Formula	Symmetry	System	Functional	Remark	Result
AuCu7	Fm-3m	neutral Cu-on-Au antisite, 32-atom cell, Cu-rich	PET-MAD-S 1.6 (machine-learned potential)	-	energy of formation 0.06 eV
Pb10Mg2Te3Se6S3	I4/mmm	-	r2SCAN meta-GGA	-	formation energy from the elements -0.69 eV per atom
Sr$_2$Pt$_3$AgAl$_4$	#115	neutral V$_{Sr}$, 30-atom cell	r2SCAN meta-GGA	-	average outward breathing displacement of the defect's nearest neighbours -0.047 Å; maximum host-atom displacement 0.121 Å
InGa$_2$TeSe$_2$	#1	-	r2SCAN+D3(BJ)	-	length of lattice vector a 3.938 Å; lattice constant b 8.705 Å; lattice parameter c 10.44 Å
Nb$_2$Pd$_9$Sb	#123	neutral V$_{Pd}$ (site 2 of 4), 24-atom cell	MS-PBEl	-	density of electronic states g(E) within roughly 0.4 eV on either side of the Fermi level 0.685 states/eV per atom
Fe3PdNi4	Pmma	-	GGA-PBEsol	-	density of electronic states g(E) within roughly 0.4 eV on either side of the Fermi level 0.833 states/eV per atom; spin polarization near E$_F$ -48.87 %; largest local magnetic moment (spin contribution) 2.826 μB
NaAcFeH$_6$	#156	-	HSE06 hybrid DFT	-	calculated widest DOS gap near the Fermi level E$_F$ 2.940 eV; calculated energy gap between occupied and unoccupied states 2.940 eV
Fe5Co3	I4/mmm	-	GGA-PBEsol	-	volume per atom 11.0 Å3/atom
KNaTeBr6	P312	neutral Br vacancy, 27-atom cell	TASK	-	total magnetization of the cell 1 μB; largest local magnetic moment (spin contribution) 0.341 μB
Rh$_2$CuAl	#225	(110) face, 4.2 Å film	GGA-PBEsol	-	surface energy per unit area 2.23 J/m^2
Cs4TeSeO8	Cmmm	-	r2SCAN meta-GGA	-	volume per atom 17.8 Å3/atom
WCrMn$_4$	#216	neutral Cr$_{W}$, 24-atom cell, from the pure elements	MACE-MPA-0 (machine-learned potential)	doubtful: the cells may differ in a second way, such as a distortion that only some of them made, so their differences needn't come from the stated change	energy of formation 0.74 eV
LaYRuCu	#216	(110) face, 12.2 Å film	r2SCAN+SOC	-	work function Φ 2.98 eV
hexagonal GeSb4Te7	P-3m1	Tl substituting for Ge, 1 in 4	r2SCAN+rVV10	-	length of lattice vector a 4.283 Å; lattice parameter c 23.98 Å; average nearest-neighbor distance at the 6-coordinate dopant site 3.133 Å; ΔV$_{atom}$/V$_{atom}$ 0.108 %
Sc$_3$GaO	#194	-	HSE06 hybrid DFT	-	calculated energy band gap 0.00 eV
Cu$_4$In$_3$Sn	#25	Pb$_{In}$ (site 2 of 3), 1 in 12	r2SCAN meta-GGA	-	substitutional energy 0.35 eV